Calculated properties

Compound; Case; Functional; Remark; Result
otherwise clean Si(001)-2×1; "reaction CH2* → CH* + H* (decomposition of an adsorbed fragment; the group's H moves to a surface Si atom that is two bonds from its site) bridging the two atoms of one dimer (Si and Si), 2.36 nm² cell"; rev-vdW-DF2//r²SCAN+rVV10; r2SCAN+rVV10 missed its lab check on barriers; reverse barrier 1.42 eV
amorphous SiO2 with 4.1 OH per nm²; reaction O-H* + BCl3 → O-BCl2* + HCl (first ligand exchange), 1.45 nm² cell; ωB97M-V//r²SCAN+rVV10 with a CCSD(T) cluster correction; "r2SCAN+rVV10 missed its lab check on barriers; one patch of a glass that a learned potential made"; reverse barrier (largest rise from a minimum to a saddle) 0.50 eV